Simulation summary

Formula; Space group; Case; Method; DOS within ~0.2 eV of EF [states/eV per atom]
ZrNb₇; P2/m; -0.75% biaxial strain parallel to (100); DFT-PBE; 1.521
TaMoS4; P-6m2; +1.5% biaxial strain in the (0001) plane; DFT (LDA); 0.385